Calculated properties

Task: estimate the r2SCAN meta-GGA result for Zn23Sc6Ge (space group Fm-3m, #225).
Answer: states at the Fermi level 0.34 per eV per atom